Simulation summary

formula & space group & case & functional & remark & result & experiment \\
\hline
LuAg2O4 & I41/a & - & DFT (r2SCAN) & - & volume 12.2 Å3/atom & - \\
Ru3Te2 & R32 & - & hybrid DFT (HSE06) & - & calculated E$_{g}$ 0.00 eV & - \\
TiIr2 & Cmmm & - & r2SCAN+D3(BJ)-ATM & - & volume 14.4 Å3/atom & - \\
SnPtO$_{4}$ & Cmmm & (100) in-plane biaxial strain of +0.75% & mBEEF & - & ΔE vs. the undeformed cell 1.725 meV per atom; avg. in-plane stress (+ = tension) 4.409 GPa & - \\
K3InH2F4 & C2/m & - & hybrid DFT (HSE06) & - & calculated minimum direct band gap 6.554 eV & - \\
TaPtSi & F$\bar{4}$3m & - & PET-OMat-S (machine-learned potential) & - & E − E(Pnma) 386.6 meV per atom & - \\
MgIrCuZn & Pmmm & - & SevenNet-l3i5 (machine-learned potential) & doubtful: it relaxed to a cell whose proportions differ from the given one's by over 8% & lowest zone-center optical phonon frequency (negative if imaginary) 84.39 cm-1 & - \\
Ir$_{3}$PtPd$_{3}$Al & C2/c & - & PET-OMat-S (machine-learned potential) & - & volume 14.8 Å3/atom & - \\
Au$_{2}$CoGeS$_{4}$ & Pmn2$_{1}$ & FM state & DFT (PBEsol) & - & volume 19.4 Å3/atom & - \\
TlSbF$_{6}$ & R$\bar{3}$ & - & DD-RSH-CAM & - & calculated E$_{g}$ 8.28 eV & - \\
HgZr2Mo & P4/mmm & - & PBEsol+SOC & doubtful: it includes the strain energy of another functional's geometry & formation energy per atom -0.23 eV/atom & - \\
MoTa$_{2}$Nb$_{4}$ & C2/m & at 6 gigapascals & DFT (PBEsol) & - & volume 16.7 Å3/atom & - \\
AlGaS2Se & Cmc21 & +1.6% biaxial strain in the (010) plane & DD-r2SCANH & - & calculated E$_{g}$ 3.49 eV & - \\
Hf3NbN4 & C2/c & - & DFT (r2SCAN) & - & formation energy per atom -1.82 eV/atom & - \\
Fr$_{4}$AgBr$_{3}$ & Cmmm & - & DFT (r2SCAN) & - & volume 53.1 Å3/atom & - \\
UBi$_{2}$O$_{6}$ & P$\bar{3}$m1 & (0001) in-plane biaxial strain of +1% & PET-MAD-S 1.6+D3(BJ) (machine-learned potential) & - & volume 13.9 Å3/atom & - \\
MnGeSb$_{2}$O$_{8}$ & Cmmm & - & optB88-vdW & not the ground state & magnetic moment 0.40 μB/atom & - \\
RuCoCuAl & P4mm & sheared by +4.5% between the [001] and [110] axes & DFT (r2SCAN) & - & DOS near E$_{F}$ (about ±0.2 eV) 0.738 states/eV per atom; ⟨v$_{F}$⟩ 3.207 10⁵ m/s; electron spin polarization in an energy window around E$_{F}$ -63.75 %; maximum atom-resolved spin moment 1.352 μ_B; ΔE vs. the undeformed cell 11.22 meV per atom; shear stress component 6.515 GPa & - \\
SnHfMoS6 & P3m1 & - & r2SCAN+rVV10 & - & volume 21.0 Å3/atom & - \\
ZrPt$_{4}$Au$_{4}$ & I4/mmm & sheared by +1.5% between the [100] and [001] axes & DFT (r2SCAN) & - & DOS near E$_{F}$ (about ±0.2 eV) 0.247 states/eV per atom; ΔE vs. the undeformed cell 0.775 meV per atom; shear stress component 0.973 GPa & - \\
PtSi4 & Ccce & at 5 GPa & DFT (LDA) & - & volume 14.5 Å3/atom & - \\
CsSnSbBr$_{6}$ & P312 & - & hybrid DFT (HSE06) & - & volume 44.3 Å3/atom & - \\
BeO & P4$_{2}$/mnm & (001) in-plane biaxial strain of +0.5% & PBE0@PBE & - & calculated E$_{g}$ 9.72 eV & unstrained BeO (P63mc): band gap = 10.6 eV \\
TaWCo$_{9}$Cu & R3m & - & DFT (r2SCAN) & - & elastic stiffness constant C$_{13}$ 135.0 GPa; elastic stiffness constant C$_{33}$ 401.2 GPa; elastic stiffness constant C$_{44}$ 89.93 GPa; maximum atom-resolved spin moment 1.628 μ_B; ν$_{H}$ 0.321; longitudinal sound speed in the polycrystalline material 5.588 km/s & - \\